Simulation summary

We ran harmonic transition-state theory on optB88-vdW//rev-vdW-DF2 on the reaction Mo((CH3)3CN)2(N(CH3)2)2* → Mo(CH3C(CH2)(CH3)N)((CH3)3CN)(N(CH3)2)2* + H* on Mo(321) precovered with 1.8 (CH3)3CN per nm² (A = 1.67 nm²) (remark: the same calculation in rev-vdW-DF2 missed its lab check on clean surfaces' barriers; it may split as it lands; may be too fast, as any rise to the separated fragments isn't counted) and found that its log10(kf/s⁻¹) at 200 °C is 6.8, its log10(kf/s⁻¹) at 300 °C is 7.7 and its log10(kf/s⁻¹) at 400 °C is 8.3.
When the reaction NH3* + F* → NH2* + HF* on Al/Cu-terminated θ-CuAl2(101) is calculated with harmonic transition-state theory on optB88-vdW//rev-vdW-DF2 (remark: the same calculation in rev-vdW-DF2 missed its lab check on barriers; a lower minimum lies just before the saddle), the lg(kf/s⁻¹) at 200 °C, site-normalised, unit coverages is -1.3, the lg(kf/s⁻¹) at 300 °C, site-normalised, unit coverages is 1.1 and the lg(kf/s⁻¹) at 400 °C, site-normalised, unit coverages is 2.8.
We ran harmonic transition-state theory on rev-vdW-DF2 on (CH3)2NNH2* → CH3N(CH2)NH2* + H* on Ru(0001) at a MeCp precoverage of 1.9 nm⁻² (A = 1.59 nm²) (remark: this method missed its lab check on clean surfaces' barriers; may be too fast, as any rise to the separated fragments isn't counted) and found that its log10(kf/s⁻¹) at 200 °C is 7.9, its log10(kf/s⁻¹) at 300 °C is 8.7 and its log10(kf/s⁻¹) at 400 °C is 9.3.
When the reaction Al(iPr-amd)(CH3)2* → Al(CH3)2* + iPr-amd* on Al-terminated NiAl(100) (iPr-amd: N,N'-diisopropylacetamidinate) is calculated with harmonic transition-state theory on optB88-vdW//rev-vdW-DF2 (remark: the same calculation in rev-vdW-DF2 missed its lab check on barriers), the log10(kf/s⁻¹) at 200 °C is 7.7, the log10(kf/s⁻¹) at 300 °C is 8.7, the log10(kf/s⁻¹) at 400 °C is 9.4, the log10(k_rev/s⁻¹) at 300 °C, per site at unit coverages is 2.6 and the log10 of the reactive sticking coefficient at 300 °C is 0.0.
We ran harmonic transition-state theory on r²SCAN+rVV10//rev-vdW-DF2 on the reaction Ir(C2H4)2(acac)* → Ir(CH3C(O)CC(CH3)O)(C2H4)2* + H* on Ir(211) precovered with 7.7 O per nm² (1.82 nm² cell, acac: acetylacetonate) (remark: the same calculation in rev-vdW-DF2 missed its lab check on clean surfaces' barriers; may be too fast, as any rise to the separated fragments isn't counted) and found that its log10(kf/s⁻¹) at 200 °C is -2.5, its log10(kf/s⁻¹) at 300 °C is 0.0, its log10(kf/s⁻¹) at 400 °C is 1.8 and its log10 of the reactive sticking coefficient at 300 °C, neglecting site blocking by the layer is 0.0.
We ran harmonic transition-state theory on optB88-vdW//rev-vdW-DF2 on the dissociation of adsorbed N2O into adsorbed NO and N on CH2CHCH2-precovered Rh(111) (3.0 CH2CHCH2 per nm²) (A = 1.01 nm²) (remark: the same calculation in rev-vdW-DF2 missed its lab check on clean surfaces' barriers) and found that its log10(kf/s⁻¹) at 200 °C is 9.6, its log10(kf/s⁻¹) at 300 °C is 10.1, its log10(kf/s⁻¹) at 400 °C is 10.4, its log10(k_rev/s⁻¹) at 300 °C, per site at unit coverages is -4.2 and its log10 of the reactive sticking coefficient at 300 °C, neglecting site blocking by the layer is -0.1.
We ran harmonic transition-state theory on r²SCAN+rVV10//rev-vdW-DF2 on the reaction Hf(NH2)Cp2* + H* → Hf(NH2)(Cp)* + CpH* on Hf/N-terminated HfN(100) (remark: the same calculation in rev-vdW-DF2 missed its lab check on barriers; the saddle is only one stage's, and another may be higher; a lower path, on which other bonds change too, may exist; the barrier may be far too high, as the path may not begin at the reactant's lowest pose; DFT didn't follow the whole path) and found that its lg(kf/s⁻¹) at 200 °C, site-normalised, unit coverages is -12.8, its lg(kf/s⁻¹) at 300 °C, site-normalised, unit coverages is -8.4, its lg(kf/s⁻¹) at 400 °C, site-normalised, unit coverages is -5.3 and its log10(k_rev/s⁻¹) at 300 °C, per site at unit coverages is -5.2.
We ran harmonic transition-state theory on RPBE//rev-vdW-DF2 on the reaction SiCl3F* → SiCl3* + F* on Si-terminated HfSi(210) (axes b < c < a) (remark: the path may rise further; only an estimate, as no saddle converged; further bonds break past the saddle; the reactant is unbound in this method, so this means little) and found that its log10(kf/s⁻¹) at 200 °C is 11.5, its log10(kf/s⁻¹) at 300 °C is 11.6 and its log10(kf/s⁻¹) at 400 °C is 11.7.
We ran harmonic transition-state theory on rev-vdW-DF2 on CHNC(CH3)NCH* → CHNC(CH3)NC* + H* on Al/Ru-terminated RuAl(110) (remark: this method missed its lab check on barriers) and found that its log10(kf/s⁻¹) at 200 °C is 10.7, its log10(kf/s⁻¹) at 300 °C is 11.1, its log10(kf/s⁻¹) at 400 °C is 11.5 and its log10(k_rev/s⁻¹) at 300 °C, per site at unit coverages is 4.8.
When the reaction Pt(CH3)2(CO)2* → Pt(CH3)2(CO)* + CO* on Si-terminated PtSi(011) (axes b < a < c) precovered with 5.7 I per nm² (1.58 nm² cell) is calculated with harmonic transition-state theory on RPBE//rev-vdW-DF2 (remark: the surface itself rearranges; the barrier may be too high, as the path starts above the reactants' lowest state; no saddle was found on the path; may be too fast, as any rise to the separated fragments isn't counted; the reactant is unbound in this method, so this means little), the log10(kf/s⁻¹) at 200 °C is 2.5, the log10(kf/s⁻¹) at 300 °C is 4.7 and the log10(kf/s⁻¹) at 400 °C is 6.3.
When CH3C(CH2)NH2* → CH2C(CH2)NH2* + H* on Al/Cu-terminated η2-CuAl(001) (axes b < c < a) is calculated with harmonic transition-state theory on RPBE//rev-vdW-DF2, the log10(kf/s⁻¹) at 200 °C is 1.0, the log10(kf/s⁻¹) at 300 °C is 3.2, the log10(kf/s⁻¹) at 400 °C is 4.8, the log10(k_rev/s⁻¹) at 300 °C, per site at unit coverages is 3.4 and the log10 of the reactive sticking coefficient at 300 °C is -7.2.
We ran harmonic transition-state theory on r²SCAN+rVV10//rev-vdW-DF2 on the reaction CH2N(CH2)CH2CH2N* → CH2N(CH)CH2CH2N* + H* on Co/Si-terminated CoSi2(110) (remark: the same calculation in rev-vdW-DF2 missed its lab check on barriers) and found that its log10(kf/s⁻¹) at 200 °C is 8.9, its log10(kf/s⁻¹) at 300 °C is 9.7, its log10(kf/s⁻¹) at 400 °C is 10.3 and its log10(k_rev/s⁻¹) at 300 °C, per site at unit coverages is 8.8.
When the reaction SiH3CH3* → CH3* + SiH3* on Si-terminated Mo3Si(110) precovered with 8.9 Cl per nm² (1.35 nm² cell) is calculated with harmonic transition-state theory on rev-vdW-DF2 (remark: this method missed its lab check on clean surfaces' barriers; the layer rearranges into a higher form than its reference, and a lower one may exist), the log10(kf/s⁻¹) at 200 °C is -21.0, the log10(kf/s⁻¹) at 300 °C is -15.8, the log10(kf/s⁻¹) at 400 °C is -12.1, the log10(k_rev/s⁻¹) at 300 °C, per site at unit coverages is 0.8 and the log10 of the reactive sticking coefficient at 300 °C, neglecting site blocking by the layer is -28.9.
When the elementary step CHCHCHCHCHCH* + O* → CHCHCHCHCCH* + OH* on W(110) is calculated with harmonic transition-state theory on RPBE//rev-vdW-DF2, the lg(kf/s⁻¹) at 200 °C, site-normalised, unit coverages is -3.4, the lg(kf/s⁻¹) at 300 °C, site-normalised, unit coverages is -0.5, the lg(kf/s⁻¹) at 400 °C, site-normalised, unit coverages is 1.6 and the log10(k_rev/s⁻¹) at 300 °C, per site at unit coverages is 2.3.
We ran harmonic transition-state theory on rev-vdW-DF2 on the elementary step SiH3N(CH3)2* → N(CH3)2* + SiH3* over (Ni,Si)-terminated NiSi(010) indexed with b < a < c (remark: this method missed its lab check on barriers) and found that its log10(kf/s⁻¹) at 200 °C is 9.5, its log10(kf/s⁻¹) at 300 °C is 10.3, its log10(kf/s⁻¹) at 400 °C is 10.9 and its log10 of the reactive sticking coefficient at 300 °C is 0.0.